1. SiBr2CH3 adsorbed on the W (110) facet: rev-vdW-DF2 (remark: some starts fell apart, so it may be short-lived) shortest bond from adsorbate Si to surface W 2.45 Å, shortest bond from adsorbate Br to surface W 2.73 Å, C-H bond length within the adsorbate 1.10 Å, C-Si bond length within the adsorbate 1.88 Å, Si-Br bond length within the adsorbate 2.44 Å